DFT results

As dangling bond (backed by two Ga and one In) with O in place of the As near the interface of Al2O3 on In0.5Ga0.5As(110), 0.6 Å into the In<sub>0.5</sub>Ga<sub>0.5</sub>As from interface 1, its upper (110) face against Al<sub>2</sub>O<sub>3</sub> by HISS (remark: one site in one model; the defect moves or rebonds away from this site; not checked against measurements) -> passivation reaction energy (negative if exothermic) exchanging atoms with O2 molecules and grey As (Fermi level at mid-gap of In0.5Ga0.5As) -1.47 eV